* AlBaFTe2 [P4/mmm]: HSEsol computed energy band gap 0.00 eV
* barium strontium magnesium silicide (Ba4Sr3MgSi4) [Pm]: GW (G0W0@r2SCAN) computed energy band gap 0.49 eV
* gold selenide (AuSe) [I4/m]: r2SCAN computed energy band gap 0.00 eV [measured: AuSe (β, C2/m): band gap 0.7 eV (bulk)]
* BCTi4 [Imma], 8 GPa: PBEsol computed energy band gap 0.00 eV
* Ge2InMgPd8Pt2 [I4/mmm], (001)-plane biaxial strain: +2.4%: PBEsol computed energy band gap 0.00 eV
* C4H6N6O3 [C2/c], (001)-plane biaxial strain: +1.2%: HISS computed energy band gap 4.05 eV
* Bi4GeSnTe8 [Cm], +3% [010] uniaxial strain: HSE06@PBE (remark: doubtful: the k-points may have missed a band edge, or a crossing of bands) computed energy band gap 0.29 eV
* iridium aluminum oxide (IrAlO4) [Pmmm], Pmmm ordered phase, 50% dissimilar pairs: r2SCAN-L computed energy band gap 0.00 eV
* Se4Te3 [C2/m], 3 GPa: PBEsol+D3 computed energy band gap 0.00 eV
* intermetallic AuCu2Mg [I-4m2]: HSE06 computed energy band gap 0.00 eV
* Kr [P63/mmc]: rVV10 computed energy band gap 6.77 eV [measured: Kr (solid, Fm-3m): band gap 11.7 eV (20 K, optical absorption)]
* intermetallic TaTiRh2 [P4/mmm]: r2SCAN computed energy band gap 0.00 eV